Calculated properties

| formula | symmetry | system | theory | remark | result |
|---|---|---|---|---|---|
| O vacancy near the nitrided SiO2/4H-SiC interface (polar faces) | - | 5.6 Å into the amorphous SiO2 from interface 1, the Si face, (0001), of 4H-SiC against nitrided SiO2, total charge 0, reaction: Si-Si + H2O → Si-OH + H-Si | r2SCAN+rVV10 + transition-state theory with a kT/h prefactor | one path at one site in one model; may include a change elsewhere in the stack; not checked against measurements | log10(k_forward [s⁻¹]), ZPE included, at 125 °C -0.5; log10(k_forward [s⁻¹]), ZPE included, at 400 °C 5.2; log10 of the ZPE-corrected reverse rate constant in s⁻¹ at 125 °C -30.6; log10 of the ZPE-corrected reverse rate constant in s⁻¹ at 400 °C -12.6 |
| hafnium oxide (HfO2) | #29 | strontium–strontium defect pair (Sr_Hf–Sr_Hf), charge 0, spin 1, about C1 symmetry, nucleus: O with 1 O at 2.07 Å and 4 Hf at 2.16 to 2.27 Å, 2.07 Å from the atom with the most spin | HSE06 hybrid DFT | the electron may be partly the host's own | ¹⁷O hyperfine coupling (Axx + Ayy + Azz)/3 -39.6 MHz; anisotropic ¹⁷O hyperfine coupling constant b (A∥ = a + 2b) -28.0 MHz; ¹⁷O NQCC -5.43 MHz; EFG asymmetry parameter η 0.38; integrated spin magnetization in the atom's Voronoi volume 0.339 electrons; s-projected spin magnetization within the atom's PAW sphere 0.012 electrons |
| uncoated TiN(100) substrate | - | ordered monolayer of the phosphonic acid C11H26NO3P (R-PO(OH)2 → RPO3H* + ½ H2, R = 11-aminoundecyl), packing density 3.74 molecules/nm², 1 per supercell | BEEF-vdW on rev-vdW-DF2 geometries | this kind of calculation missed its lab check; such changes were mostly too negative | work function change upon coating -0.04 eV |
| bare Cu(111) | - | band of the skeletal bend at CH bonded to two C (mixed with the skeletal bend at CH bonded to two C and Cu; skeletal bend at C bonded to two C and N; the highest in wavenumber of 5 such; one mode per cell) at the reacting site after the step aniline → NHPh* + H* (aniline dissociates at a bond to H), 0.9 nm² cell | rev-vdW-DF2 | not checked against measurements; the product may have lower forms | IR band intensity per simulation cell (electric field along the surface normal) 0.0 km/mol |
| reaction Hf(NH3)Cp2* → Hf(NH2)Cp2* + H* on Hf/N-terminated HfN(100) | - | - | harmonic transition-state theory on optB88-vdW//rev-vdW-DF2 | the same calculation in rev-vdW-DF2 missed its lab check on barriers; the barrier may be far too high, as the path may not begin at the reactant's lowest pose; DFT didn't follow the whole path | log10(kf/s⁻¹) at 200 °C 1.2; log10(kf/s⁻¹) at 300 °C 3.3; log10(kf/s⁻¹) at 400 °C 4.8; 300 °C reverse rate constant per site at unit coverages, log10(k/s⁻¹) -12.0 |
| La–Gd co-doped polar o-phase Hf0.5Zr0.5O2 (Pca2_1) with La on 3.12% and Gd on 3.12% of cation sites, compensated by vacancies on 1.56% of O sites | - | σ = 0, Hf15Zr15LaGdO63 SQS (one configuration), homogeneous P reversal through P4_2/nmc | DFT-LDA | the same calculation in r2SCAN+rVV10 missed its lab check; real films switch at far lower fields | homogeneous-switching coercive field from the path's steepest slope, forward 9.5 MV/cm; backward-switching intrinsic Ec, from the steepest gradient of the energy–polarization path 6.7 MV/cm |
| one additional H atom incorporated in an amorphous Ru37Ta37N26 matrix | - | gas-phase H2 in equilibrium with the half-filled most stable site, ideal-gas approximation, mean over simulation cells | RPBE on rescaled r2SCAN geometries | not checked against measurements; a learned potential made the glass | log₁₀ P (gas pressure P in bar) at 25 °C 3.2; log₁₀ P (gas pressure P in bar) at 100 °C 3.9; log₁₀ P (gas pressure P in bar) at 400 °C 5.3 |
| elementary step cyclo[CCH(O)CH2CH2CCHCH2CH2]* → cyclo[CCH(O)CH2CH2CCHCHCH2]* + H* on the Rh(100) surface | - | - | harmonic transition-state theory on RPBE//rev-vdW-DF2 | the path may rise further; only an estimate, as no saddle converged | log10(kf/s⁻¹) at 200 °C 9.8; log10(kf/s⁻¹) at 300 °C 10.3; log10(kf/s⁻¹) at 400 °C 10.7; 300 °C reverse rate constant per site at unit coverages, log10(k/s⁻¹) 5.2 |
| aqueous-phase [Ru(C3H2O4)(OH)(H2O)4]− | - | octahedral, singlet, ligand bound by 1 carboxyl O; ligand, in any protonation state: malonate | B3LYP-D4/C-PCM with no outer waters | - | O-H bond distance (most positive H) 0.972 Å; zero point energy EZP 440.7 kJ mol⁻¹; CN(Ru) 6 |
| amorphous indium gallium zinc oxide with an atomic ratio of In:Ga:Zn = 5:1:3 | - | Zn atom (bonded to 5 O; 3.29 Å from the defect) at an O vacancy holding one H (charge +1; as H on metal; the missing O was bonded to 2 In and 2 Zn; nearest metals Zn at 1.9 Å, Zn at 2.0 Å, In at 2.2 Å, In at 2.4 Å and Ga at 3.3 Å) | r2SCAN meta-GGA | not checked against measurements; a learned potential made the glass; without the cell's charged background, about 0.2 eV higher per unit of positive charge; with the core hole its sign may differ | initial-state ΔBE(Zn 1s) vs. the Zn mean in the defect-free film -0.12 eV; defect-induced initial-state shift in the Zn 1s binding energy of the same atom -0.05 eV |
| amorphous In-Ga-Zn oxide (In:Ga:Zn = 1:4:1) | - | In atom (bonded to 6 O; 2.69 Å from the defect) at interstitial H (charge +1; as a hydroxyl; nearest metals Ga at 2.4 Å, In at 2.7 Å, Ga at 3.0 Å, Zn at 3.1 Å and Ga at 3.4 Å) | LAK on r2SCAN geometries | such values missed their lab check, which had only other elements; a learned potential made the glass; the sign means little, as η is near 1 | QCC C_Q for In-115 -128 MHz |
| the reaction MoO(OH)Br2* → MoO2Br2* + H* on Mo/Si-terminated tetragonal MoSi2(110) | - | - | harmonic transition-state theory on optB88-vdW//rev-vdW-DF2 | the same calculation in rev-vdW-DF2 missed its lab check on barriers | log10(kf/s⁻¹) at 200 °C 5.3; log10(kf/s⁻¹) at 300 °C 6.6; log10(kf/s⁻¹) at 400 °C 7.5; 300 °C reverse rate constant per site at unit coverages, log10(k/s⁻¹) 5.4 |
| SiHF3 adsorbed on Pt(111) | - | - | r2SCAN+rVV10//rev-vdW-DF2 | the same calculation in rev-vdW-DF2 missed its lab check; some starts fell apart, so it may be short-lived | adsorption energy E_ads (negative = bound) -0.34 eV; energy of formation from HF(g), SiH4(g) and H2(g) -4.49 eV |
| bare WC(0001), ending in W | - | ordered monolayer of the phosphonic acid C6H7O3P (R-PO(OH)2 → RPO3H* + ½ H2, R = phenyl), 3.42 molecules per nm², 1 per cell | BEEF-vdW on rev-vdW-DF2 geometries | not checked against measurements | energy of reaction per attached molecule starting from the unfunctionalised substrate and the gas (negative if downhill) -2.40 eV; bare-surface work function Φ0 5.09 eV |
| otherwise H-saturated Si(111) surface | - | band of the scissor of SiH2 bonded to Cl and Si (one mode per cell) at the reacting site after the step SiH2Cl2(g) → SiH2Cl* + Cl* (at two neighbouring top atoms (bare Si and bare Si)), 1.2 nm² supercell | rev-vdW-DF2 | not checked against measurements; the product may have lower forms | IR band intensity per simulation cell (electric field along the surface normal) 12 km/mol |
| non-crystalline Ga-Zn oxide of metal composition Ga:Zn = 1:2 | - | O atom (neighbours Zn at 1.89 Å (which has 3 O), Zn at 1.98 Å (4 O), Zn at 2.08 Å (4 O), Zn at 2.12 Å (4 O)), undefected host, quenched structure no. 4, broadening width 1 eV, energies corrected to reproduce the experimental peak in ZnO | LAK with a full core hole on r2SCAN geometries | not checked against measurements; a learned potential made the glass | O K-edge σ_abs at peak 1 of 3 0.96 Mb; X-ray absorption cross-section σ at the 2nd of 3 O K-edge peaks 0.53 Mb; photoabsorption cross-section σ at the 3rd of 3 O K-edge peaks 0.47 Mb |
| amorphous In-Zn oxide (In:Zn = 1:2) | - | Zn atom (bonded to 4 O at 1.92 to 2.06 Å), defect-free, quenched sample 5 | r2SCAN with semicore states | such values missed their lab check; a learned potential made the glass | ⁶⁷Zn quadrupolar coupling constant C_Q 22.7 MHz |
| amorphous In-Zn oxide (In:Zn = 1:5) | - | Zn atom (neighbours O at 1.87, 1.89 and 1.89 Å; nearest metal Zn at 2.86 Å; 2.53 Å from the defect) at an O vacancy (charge +2; the missing O was bonded to 1 In and 3 Zn; nearest metals Zn at 2.4 Å, Zn at 2.5 Å, Zn at 2.7 Å, Zn at 3.1 Å and In at 3.1 Å) | r2SCAN meta-GGA | not checked against measurements; a learned potential made the glass; includes a lasting rearrangement of the glass; without the cell's charged background, about 0.2 eV higher per unit of positive charge; with the core hole its sign may differ | initial-state ΔBE(Zn 1s) vs. the Zn mean in the defect-free film 1.05 eV; defect-induced initial-state shift in the Zn 1s binding energy of the same atom 0.92 eV |
| 5-atom iron cluster on the (0001) surface of titanium | - | best structure from the search, no reaction with the substrate | RPBE | the same calculation in r2SCAN+rVV10 missed its lab check; a larger cell may hold a lower, longer shape; the slab's magnetism may be an artefact; its magnetic state differs between methods | per-atom dissociation energy of the supported cluster into isolated adatoms 0.20 eV; energy cost of splitting off one atom as an isolated adatom 0.36 eV; formation energy per metal atom (reference: bulk metal) 0.22 eV; binding energy per atom relative to free atoms (positive = bound) 4.05 eV |
| amorphous In-Ga oxide (In:Ga = 1:1) | - | H atom (neighbours Ga at 1.61 Å (which has 3 O), In at 2.14 Å (5 O); nearest O at 2.39 and 2.48 Å) at an O vacancy holding one H (charge -1; as H on metal; the missing O was bonded to 3 In and 1 Ga; nearest metals Ga at 1.9 Å, In at 2.4 Å, In at 2.6 Å, In at 2.7 Å and In at 3.1 Å) | LAK on r2SCAN geometries | such values missed their lab check, which had only other elements; a learned potential made the glass; it may ionize in a larger cell; metals trap two of the electrons, and in HSE06 such forms are almost never as stable as charge +1; includes a lasting rearrangement of the glass | ²H QCC (C_Q) 0.065 MHz; EFG asymmetry parameter η 0.46 |
| 5-atom zinc cluster on the bare (001) face of β-Mo2N | - | no reaction with the surface | DFT (PBEsol) | the same calculation in r2SCAN+rVV10 missed its lab check | energy difference between heaped or upright and flat-lying structures (former minus latter) 1.62 eV |
| Si2Cl6* dissociating to SiCl2SiCl3* + Cl* on Ni/Si-terminated NiSi(111) at 1.3 iPr-amd/nm² | - | 1.54 nm² cell, iPr-amd: N,N'-diisopropylacetamidinate | rev-vdW-DF2 | this method missed its lab check on clean surfaces' barriers | energy barrier for the surface reaction from the adsorbed initial state 0.51 eV; transition-state energy referenced to the vapor-phase reactant -0.11 eV |
| non-crystalline In-Ga oxide of metal composition In:Ga = 1:2 | - | Ga atom (neighbours O at 1.82, 1.88, 1.91 and 1.92 Å; nearest metal Ga at 2.99 Å; 2.25 Å from the defect) at an O vacancy (charge +2; the missing O was bonded to 3 Ga; nearest metals Ga at 2.0 Å, Ga at 2.1 Å, Ga at 2.2 Å, In at 3.2 Å and Ga at 3.7 Å) | LAK on r2SCAN geometries | such values missed their lab check; a learned potential made the glass; includes a lasting rearrangement of the glass | quadrupole interaction constant C_Q of the ⁷¹Ga nucleus 33.4 MHz; EFG asymmetry parameter η 0.56 |
| Ge | - | boron–sulfur defect pair (B_Ge–S_Ge), lowest-energy configuration for each charge state | DD-r2SCAN | - | V_rel (q = 0) -17.9 Å3; lowest (most negative or least positive) strain derivative of the formation energy among defect orientations, (001) biaxial tension, q = 0 78 meV/%; max. slope of formation energy vs. (001) biaxial tensile strain across orientational variants of the defect, charge 0 122 meV/%; dE_f/dε for uniaxial stress ∥ [110] (ε > 0 in tension, q = 0, min. over orientations) -7 meV/%; highest slope of formation energy vs. tensile strain among defect orientations, uniaxial stress along [110], charge 0 84 meV/% |